First-principles data

single Ni adatom at a close-packed step on the Ag(100) surface by r2SCAN+rVV10 (remark: the adatom is metastable, as it's lower once it enters or rearranges the surface; functionals disagree on its spin) => E_step − E_terrace (adatom at the lower step edge) -0.337 eV
a single Ti adatom at a B step (with a triangular microfacet) of Rh(111) by RPBE => E_step − E_terrace (adatom at the lower step edge) -0.495 eV
single bismuth adatom at an A-type step, with its square microfacet, on Ti(0001) by RPBE => E_step − E_terrace (adatom at the lower step edge) -0.501 eV
single Zn adatom at a close-packed step on the Al(100) surface by RPBE => E_step − E_terrace (adatom at the lower step edge) -0.102 eV